According to r2SCAN+rVV10, the initially bare (001) surface of monoclinic WO₃ with sulfur replacing 0.9 oxygen atoms per square nanometer (surface unit cell of 1.08 nm²) (remark: from a provisional projection) has a mean ICOHP in the starting surface of the tungsten–oxygen back bonds that remain intact, surface W subsequently bonded to 1 added S of -5.45 eV and a post-modification mean ICOHP of surviving back bonds to O at surface W bonded to 1 added S of -5.46 eV.
At the r2SCAN+rVV10 level, hydroxylated bixbyite Y₂O₃(111) [3.1 bridging OH nm⁻², 3.1 OH nm⁻² → Br] (surface unit cell of 1.94 nm²) (remark: from a provisional projection) shows a mean ICOHP in the starting surface of the yttrium–oxygen back bonds that remain intact, surface Y subsequently bonded to 1 added Br of -3.65 eV and a post-modification mean ICOHP of surviving back bonds to O at surface Y bonded to 1 added Br of -3.71 eV.
According to r2SCAN+rVV10, hydroxylated m-ZrO₂(001) (7.5 bridging OH nm⁻²) after exchange of 7.5 OH nm⁻² for Cl (surface unit cell of 1.07 nm²) (remark: from a provisional projection) has a mean ICOHP in the starting surface of the zirconium–oxygen back bonds that remain intact, surface Zr subsequently bonded to 2 added Cl of -3.93 eV and a post-modification mean ICOHP of surviving back bonds to O at surface Zr bonded to 2 added Cl of -4.63 eV.
According to r2SCAN+rVV10, pristine anatase TiO₂(001) after O-to-S substitution at 3.1 sites per nm² (surface unit cell of 1.28 nm²) (remark: from a provisional projection; the starting surface has a lower form) has a mean ICOHP in the starting surface of the titanium–oxygen back bonds that remain intact, surface Ti subsequently bonded to 1 added S of -4.46 eV and a post-modification mean ICOHP of surviving back bonds to O at surface Ti bonded to 1 added S of -4.62 eV.
At the r2SCAN+rVV10 level, a hydroxyl-terminated MgO(111) slab with 13.1 bridging OH per nm², modified by substituting F for 13.1 OH per nm² (surface unit cell of 0.92 nm²) (remark: from a provisional projection) shows a mean ICOHP in the starting surface of the magnesium–oxygen back bonds that remain intact, surface Mg subsequently bonded to 3 added F of -1.35 eV and a post-modification mean ICOHP of surviving back bonds to O at surface Mg bonded to 3 added F of -1.30 eV.
At the r2SCAN+rVV10 level, initially bare tetragonal SrTiO3(001), TiO2-ended, after replacing 5.0 O per nm² by 2 F each (1.21 nm² cell) (remark: a rebuilt layer, which a real surface needn't reach; from a provisional projection; the slab may be too thin) shows a mean ICOHP in the starting surface of the titanium–oxygen back bonds that remain intact, surface Ti subsequently bonded to 3 added F of -4.95 eV and a post-modification mean ICOHP of surviving back bonds to O at surface Ti bonded to 3 added F of -5.77 eV.
At the r2SCAN+rVV10 level, α-Al₂O₃(11̄02) (initially bare) after replacement of 4.1 O/nm² with 2 Br per O (surface unit cell of 1.22 nm²) (remark: a rebuilt layer, which a real surface needn't reach; from a provisional projection) shows a mean ICOHP in the starting surface of the aluminum–oxygen back bonds that remain intact, surface Al subsequently bonded to 1 added Br of -4.73 eV and a post-modification mean ICOHP of surviving back bonds to O at surface Al bonded to 1 added Br of -4.84 eV.